zinc-blende GeSi, substitutional Ru on the Si site (RuSi), chemical potentials referenced to the elemental phases; DFT-HSE06 (remark: a hybrid suits this metal reservoir poorly; not checked against measurements); formation energy (EF = Eg/2) 1.27 eV; energetically most favorable charge state, Fermi level halfway between VBM and CBM 0.00 e; formation energy (charge 0, Fermi level at VBM) 1.27 eV; formation energy (charge -1, Fermi level at VBM) 2.27 eV
alpha-silicon nitride, B interstitial (B(i)), chemical potentials referenced to the elemental phases; DFT-HSE06 (remark: a lower state may be missing; the guest may have taken a host atom's site; not checked against measurements); formation energy (EF = Eg/2) 5.29 eV; energetically most favorable charge state, Fermi level halfway between VBM and CBM 1 e; formation energy (charge +1, Fermi level at VBM) 2.22 eV
indium gallium zinc oxide (ZnInGaO4) in #160, substitutional Au on the In site (AuIn), chemical potentials referenced to the elemental phases; DFT-HSE06 (remark: not checked against measurements); formation energy (EF = Eg/2) 5.37 eV; energetically most favorable charge state, Fermi level halfway between VBM and CBM 0.00 e; formation energy (charge +2, Fermi level at VBM) 2.61 eV; formation energy (charge +1, Fermi level at VBM) 3.88 eV; formation energy (charge 0, Fermi level at VBM) 5.37 eV; formation energy (charge -1, Fermi level at VBM) 8.17 eV
cubic boron nitride, substitutional Be on the B site (BeB), chemical potentials referenced to the elemental phases; r2SCAN with HSE06 band edges (remark: not checked against measurements); formation energy (EF = Eg/2) 0.49 eV; energetically most favorable charge state, Fermi level halfway between VBM and CBM -1 e
In4AsP3 in #215, substitutional Si on the P site (SiP), atomically ordered alloy, each species in equilibrium with its pure elemental phase; DFT-HSE06 (remark: not checked against measurements); formation energy (EF = Eg/2) 1.78 eV; energetically most favorable charge state, Fermi level halfway between VBM and CBM -1 e; formation energy (charge -1, Fermi level at VBM) 2.36 eV
HfZrO4 in P-1, Si on O's site, an ordered alloy, on the 2i site with 1 Hf + 2 Zr + 1 O neighbours at a mean 2.20 Å, with the pure elements as reservoirs; r2SCAN with HSE06 band edges (remark: an unsure finite-size correction; not checked against measurements); formation energy (EF = Eg/2) 5.78 eV; energetically most favorable charge state, Fermi level halfway between VBM and CBM 4 e
zinc-blende indium antimonide, substitutional Si on the In site (SiIn), chemical potentials referenced to the elemental phases; r2SCAN+rVV10 with HSE06 band edges (remark: an unsure finite-size correction; not checked against measurements); formation energy (EF = Eg/2) 1.01 eV; energetically most favorable charge state, Fermi level halfway between VBM and CBM 1 e
ferroelectric lithium niobate in #161, substitutional Sn on the Nb site (SnNb), chemical potentials referenced to the elemental phases; r2SCAN with HSE06 band edges (remark: not checked against measurements); formation energy (EF = Eg/2) 5.01 eV; energetically most favorable charge state, Fermi level halfway between VBM and CBM -1 e
diamond (carbon), Ag interstitial (Ag(i)), chemical potentials referenced to the elemental phases; rev-vdW-DF2 with HSE06 band edges (remark: a lower state may be missing; not converged with the cell's size; not checked against measurements); formation energy (EF = Eg/2) 24.39 eV; energetically most favorable charge state, Fermi level halfway between VBM and CBM 0.00 e
monoclinic ZrO2 in P21/c, Ga on Zr's site, with the pure elements as reservoirs; rev-vdW-DF2 with HSE06 band edges (remark: not checked against measurements); formation energy (EF = Eg/2) 6.08 eV; energetically most favorable charge state, Fermi level halfway between VBM and CBM -1 e
2H-MoSe2 in P63/mmc, In on Mo's site, with the pure elements as reservoirs; rev-vdW-DF2 with HSE06 band edges (remark: not checked against measurements); formation energy (EF = Eg/2) 4.20 eV; energetically most favorable charge state, Fermi level halfway between VBM and CBM -1 e
wurtzite GaN in P63mc, interstitial Au, with the pure elements as reservoirs; DFT-HSE06 (remark: a lower state may be missing; not checked against measurements); formation energy (EF = Eg/2) 7.09 eV; energetically most favorable charge state, Fermi level halfway between VBM and CBM 1 e; formation energy (charge +1, Fermi level at VBM) 5.48 eV; formation energy (charge 0, Fermi level at VBM) 8.66 eV